chalcopyrite silver aluminium sulfide (space group I-42d, tetragonal) by G₀W₀@r2SCAN → min. E_g^dir (G0W0, r2SCAN start) 3.44 eV, minimum direct gap minus fundamental gap from G0W0 on top of r2SCAN 0.00 eV [observed: band gap 3.13 eV (chalcopyrite)]
K2AgBi (space group Cmcm, orthorhombic) by r2SCAN, of the electrons alone, at long wavelengths → birefringence δ 0.584, refractive index 2.745